DFT results

| formula | space group | method | remark | highest Γ-point phonon frequency [cm⁻¹] |
|---|---|---|---|---|
| TiZn₅ | Cmmm | PET-MAD-S 1.6 (machine-learned potential) | without LO-TO splitting | 271 |
| YMoSi | P4/nmm | GGA-PBEsol | without LO-TO splitting | 347 |
| Y2CuAl | Fm-3m | r2SCAN meta-GGA | without LO-TO splitting | 252 |
| V₂NbMoC₃ | R3m | GGA-PBEsol | without LO-TO splitting | 707 |